{"compound": "R3m-phase InGaZnO₄ doped on the Zn site at V/(V + Zn) = 11.1 at.% (1.4×10²¹ V atoms/cm³)", "system": "ordered uncharged dopants in a crystal with separate gallium and zinc layers, r2SCAN-optimized lattice of the undoped material, spin-orbit effects ignored", "method": "LAK on r²SCAN geometries", "remark": "not checked against measurements", "Fermi level above the conduction band edge [eV]": 1.271}
{"compound": "ZnO (P63mc) with P on 6.25% of the Zn sites (2.6×10²¹ cm⁻³)", "system": "periodic array of neutral dopants, at the undoped r2SCAN lattice, site symmetry m, no spin-orbit coupling", "method": "HSE06 on r²SCAN geometries", "remark": "not checked against measurements", "Fermi level above the conduction band edge (undoped host with as many electrons in jellium) [eV]": 1.854}
{"compound": "F-43m AlAs with [Te_As] = 1.4×10²¹ cm⁻³ (6.25% of As sites)", "system": "periodic dopants in the neutral charge state, lattice vectors of the r2SCAN-relaxed undoped host, spin-orbit effects omitted", "method": "r2SCAN", "remark": "not checked against measurements", "Fermi level above the conduction band edge (undoped host with as many electrons in jellium) [eV]": 0.490}
{"compound": "rutile GeO2 (P42/mnm) with Sb on 2.08% of the Ge sites (7.5×10²⁰ cm⁻³)", "system": "periodic array of neutral dopants, at the undoped r2SCAN lattice, no spin-orbit coupling", "method": "LAK on r²SCAN geometries", "remark": "not checked against measurements", "Fermi level above the conduction band edge (undoped host with as many electrons in jellium) [eV]": 0.874}
{"compound": "S-doped BP (F-43m, 6.7×10²⁰ cm⁻³, 1.56% of P sites substituted)", "system": "periodic dopants in the neutral charge state, lattice vectors of the r2SCAN-relaxed undoped host, spin-orbit effects omitted", "method": "LAK on r²SCAN geometries", "remark": "not checked against measurements", "Fermi level above the conduction band edge (undoped host with as many electrons in rigid bands) [eV]": 0.188, "density of states at the Fermi level (undoped host with as many electrons in rigid bands) [per eV per cm³]": 5.4e+21}
{"compound": "wurtzite CdSe (P63mc) with Cl on 2.78% of the Se sites (4.9×10²⁰ cm⁻³)", "system": "periodic array of neutral dopants, at the undoped r2SCAN+rVV10 lattice, no spin-orbit coupling", "method": "HSE06 on r²SCAN geometries", "remark": "not checked against measurements", "Fermi level above the conduction band edge [eV]": 1.095}
{"compound": "R3m-phase InGaZnO₄ doped on the Zn site at B/(B + Zn) = 11.1 at.% (1.4×10²¹ B atoms/cm³)", "system": "layered Ga/Zn ordering, periodically repeated neutral impurities of Cs symmetry, r2SCAN lattice of the pure host crystal, spin-orbit coupling not included", "method": "LAK on r²SCAN geometries", "remark": "not checked against measurements; another form is close in energy, and other methods may prefer it", "Fermi level above the conduction band edge (undoped host with as many electrons in rigid bands) [eV]": 1.309, "density of states at the Fermi level (undoped host with as many electrons in rigid bands) [per eV per cm³]": 2.1e+21}
{"compound": "GaN (P63mc) at a doping level of 1.2×10²¹ cm⁻³ (2.78% substitution of Ga by Hf)", "system": "periodic dopants in the neutral charge state, lattice vectors of the r2SCAN-relaxed undoped host, spin-orbit effects omitted", "method": "r2SCAN", "remark": "not checked against measurements", "Fermi level above the conduction band edge (undoped host with as many electrons in rigid bands) [eV]": 1.338, "density of states at the Fermi level (undoped host with as many electrons in rigid bands) [per eV per cm³]": 2e+21}
{"compound": "CdS:Al (wurtzite, P6₃mc) with Al replacing 1.39% of the Cd atoms (2.8×10²⁰ cm⁻³)", "system": "ordered neutral dopants, r2SCAN+rVV10 lattice parameters of the pristine host, spin-orbit coupling neglected", "method": "LAK on r²SCAN geometries", "remark": "not checked against measurements", "Fermi level above the conduction band edge (undoped host with as many electrons in rigid bands) [eV]": 0.625, "density of states at the Fermi level (undoped host with as many electrons in rigid bands) [per eV per cm³]": 8.5e+20}
{"compound": "Br-doped ZnSe (F-43m, 3.4×10²⁰ cm⁻³, 1.56% of Se sites substituted)", "system": "periodic dopants in the neutral charge state, lattice vectors of the r2SCAN-relaxed undoped host, spin-orbit effects omitted", "method": "r2SCAN", "remark": "not checked against measurements", "Fermi level above the conduction band edge (undoped host with as many electrons in jellium) [eV]": 0.878}
{"compound": "MgZnO₂ (Pmc21) with In replacing 6.25% of the Zn atoms, i.e. 1.3×10²¹ In atoms per cm³", "system": "non-SOC calculation, ordered alloy host at its undoped r2SCAN lattice constants, periodic neutral impurity array", "method": "r2SCAN", "remark": "not checked against measurements", "Fermi level above the conduction band edge (undoped host with as many electrons in rigid bands) [eV]": 1.096, "density of states at the Fermi level (undoped host with as many electrons in rigid bands) [per eV per cm³]": 2.3e+21}
{"compound": "cubic SrTiO₃ (Pm-3m) doped with Ta on 6.25% of the Ti sites (1.0×10²¹ cm⁻³)", "system": "periodic dopants in the neutral charge state, lattice vectors of the r2SCAN-relaxed undoped host, spin-orbit effects omitted", "method": "TASK on r²SCAN geometries", "remark": "not checked against measurements; forms that distort the whole host were lower", "Fermi level above the conduction band edge (undoped host with as many electrons in jellium) [eV]": 0.140}
{"compound": "In₂O₃ (Ia-3) doped with molybdenum to 4.8×10²⁰ cm⁻³ (1.56% of the indium sites)", "system": "ordered neutral dopants, site CN = 6 (O neighbors), undoped-host lattice (r2SCAN), site sym. -3, w/o SOC", "method": "LAK on r²SCAN geometries", "remark": "not checked against measurements; another form is close in energy, and other methods may prefer it; dopant states pin the Fermi level, so the carrier count is an estimate", "Fermi level above the conduction band edge [eV]": 0.410}
{"compound": "cubic BN (F-43m) doped with Ge on 1.56% of the B sites (1.3×10²¹ cm⁻³)", "system": "periodic dopants in the neutral charge state, lattice vectors of the r2SCAN-relaxed undoped host, spin-orbit effects omitted", "method": "HSE06 on r²SCAN geometries", "remark": "not checked against measurements", "Fermi level above the conduction band edge (undoped host with as many electrons in jellium) [eV]": 0.505}
{"compound": "In₂O₃ (Ia-3) doped with niobium to 4.8×10²⁰ cm⁻³ (1.56% of the indium sites)", "system": "ordered neutral dopants, site CN = 6 (O neighbors), undoped-host lattice (r2SCAN), site sym. 2, w/o SOC", "method": "TASK on r²SCAN geometries", "remark": "not checked against measurements", "Fermi level above the conduction band edge (undoped host with as many electrons in rigid bands) [eV]": 1.110, "density of states at the Fermi level (undoped host with as many electrons in rigid bands) [per eV per cm³]": 1.6e+21}
{"compound": "ZnO (P63mc) at a doping level of 2.6×10²¹ cm⁻³ (6.25% substitution of Zn by Ti)", "system": "neutral dopant superlattice, lattice fixed at the undoped r2SCAN value, Cs site, without SOC", "method": "LAK on r²SCAN geometries", "remark": "not checked against measurements; another form is close in energy, and other methods may prefer it", "Fermi level above the conduction band edge (undoped host with as many electrons in jellium) [eV]": 1.746}